{"compound": "clean Si(100)-p(2×2) with buckled dimers", "system": "B atom (in B2H6; bonded to 4 H) of reacted B2H6 (rearranged), 0.85 nm⁻² coverage", "method": "r2SCAN on r2SCAN+rVV10 geometries", "remark": "other products may be lower", "Bader atomic charge q(B) in the electronic ground state [e]": 1.73, "q_Bader(B) with the core hole (hole charge included) [e]": -0.08, "Bader electrons gained by the adsorbate upon core-hole creation (overestimates the charge transfer)": 0.45}
{"compound": "aqueous Ge-O scission with HCl as the etching species (Ge(OGeH3)(OH)2-OGeH3 cluster for GeO2)", "system": "reactants plus 3 explicit H2O, preformed etchant complex conc. 1 M, associative mechanism", "method": "ωB97M-V/SMD//B3LYP-D4", "remark": "this method missed its lab check", "ΔG_RC relative to isolated reactants (T = 25 °C) [kJ mol⁻¹]": 8.1, "ΔG‡(TS1) vs. separated reactants (Ge–Cl formation + H transfer, 25 °C) [kJ mol⁻¹]": 16.9, "Gibbs energy of the addition intermediate at 25 °C measured from the isolated reactants [kJ mol⁻¹]": 9.9, "Gibbs energy at 25 °C of the second transition state, where the germanium–oxygen bond breaks, referenced to infinitely separated reactants [kJ mol⁻¹]": 19.6, "G(product complex) − G(separated reactants) at 25 °C [kJ mol⁻¹]": 11.5}
{"compound": "one Mo atom adsorbed on freestanding graphene with an SW defect", "method": "r2SCAN+rVV10", "remark": "this method missed its lab check", "−ΔE_ads at the most stable site, relative to the free atom [eV]": 1.60, "energy of the transition state for crossing the sheet, with the free atom as zero [eV]": 1.38, "energy at the most stable site relative to bulk Mo [eV]": 4.39, "ΔE_TS for passing through the sheet (ref. bulk Mo) [eV]": 7.37, "energy of the lowest-energy site referenced to the adatom on the pristine sheet [eV]": -1.31, "energy of the penetration transition state referenced to the adatom on the pristine sheet [eV]": 1.67}
{"compound": "the reactant complex of the gas-phase ligand exchange GaF3 + Si2H6 → GaHF2 + SiH3SiH2F", "system": "singlet", "method": "ωB97X-D3(BJ)", "separation of the silicon and fluorine atoms between which the reaction forms a bond [Å]": 3.13, "Mayer bond order of the Si–F bond formed in the reaction": 0.03}